DFT results

Compound, Space group, System, Theory, Result
Ca4Bi2Sb, I-42d, "neutral V_{Bi} defect, 28-atom supercell", DFT-HSE06, density of states within about 0.4 eV of the Fermi level 0.312 states/eV per atom
AuAgC4N4, P2/c, "Hg substituting for Ag, 1 in 4", r2SCAN+D4, theoretical widest gap near the Fermi level 1.204 eV; theoretical gap between filled and empty levels 0.867 eV
cubic perovskite CsPbBr3, -, -, DFT-PBEsol, mean electron mass 0.19 electron masses
CsRbPb2Bi2, Imm2, -, PET-OMAD-S (machine-learned potential), volume 38.6 Å³ per atom